MS2 gives A-type Y2O3 in P-3m1 (+3% biaxial strain in the (11-20) plane, other dimensions held) a calculated direct band gap of 4.379 eV. Measurements on unstrained Y2O3 (Ia-3) find a band gap of 5.6 eV (approximate value).
GGA-PBE gives Ta2MnB2 in P4/mbm a maximum local spin moment of 0.620 μ_B.
PET-OMat-S (machine-learned potential) predicts that MgCoTi2O6 in R3 has a cell volume per atom of 10.6 Å³/atom.
rev-vdW-DF2 predicts that GeSb2Se2Te2 in R3m (-1% uniaxial strain along [11-20]) has a cell volume per atom of 28.4 Å³/atom.